1. periclase (magnesium oxide), nearest-neighbor Ti_Mg–V_O pair, charge -1, spin 3/2, about C4v symmetry, nucleus: Mg with 5 O at 2.11 to 2.15 Å, 2.81 Å from the atom with the most spin, mean of 4 alike: DFT-HSE06 quadrupole coupling eQVzz/h of ²⁵Mg -3.60 MHz, field-gradient asymmetry η 0.42, net spin on the atom (in its Voronoi cell) 0.103 electrons, net s spin on the atom (in its PAW sphere) 0.010 electrons, net p spin on the atom (in its PAW sphere) 0.010 electrons, net d spin on the atom (in its PAW sphere) 0.004 electrons
2. baddeleyite (zirconium dioxide), nearest-neighbor F_O–Mg_Zr pair, charge 0, spin 1/2, on the O site with 3 Zr at a mean 2.09 Å, about C1 symmetry, nucleus: Mg with 1 F at 2.06 Å and 6 O at 2.14 to 2.45 Å, part of the defect, 2.18 Å from the atom with the most spin: DD-PBE0 on HSE06 geometries (remark: this charge is never the stable one) quadrupole coupling eQVzz/h of ²⁵Mg -4.33 MHz, net spin on the atom (in its Voronoi cell) -0.003 electrons
3. 4H-silicon carbide, nearest-neighbor Mg_Si–Sc_Si pair, 4H polytype, charge 0, spin 3/2, on the hexagonal site of Si and the quasi-cubic site of Si, about Cs symmetry, nucleus: Mg with 4 C at 2.08 to 2.12 Å, part of the defect, 2.08 Å from the atom with the most spin: DFT-HSE06 (remark: the ground state is unsure) quadrupole coupling eQVzz/h of ²⁵Mg -4.96 MHz, field-gradient asymmetry η 0.12, net spin on the atom (in its Voronoi cell) 0.133 electrons, net s spin on the atom (in its PAW sphere) -0.011 electrons, net p spin on the atom (in its PAW sphere) 0.051 electrons, net d spin on the atom (in its PAW sphere) 0.019 electrons
4. corundum (aluminum oxide), nearest-neighbor Mg_Al–Zr_Al pair, charge -1, spin 1/2, about C1 symmetry, nucleus: Mg with 6 O at 1.92 to 2.13 Å, part of the defect, 2.83 Å from the atom with the most spin: DD-PBE0 on HSE06 geometries quadrupole coupling eQVzz/h of ²⁵Mg -4.47 MHz, net spin on the atom (in its Voronoi cell) 0.004 electrons
5. monoclinic hafnia, nearest-neighbor Mg_Hf–Ti_Hf pair, charge -1, spin 1/2, about C1 symmetry, nucleus: Mg with 6 O at 2.09 to 2.28 Å, part of the defect, 2.16 Å from the atom with the most spin: DD-PBE0 on HSE06 geometries (remark: this charge is never the stable one) quadrupole coupling eQVzz/h of ²⁵Mg -6.00 MHz, net spin on the atom (in its Voronoi cell) -0.003 electrons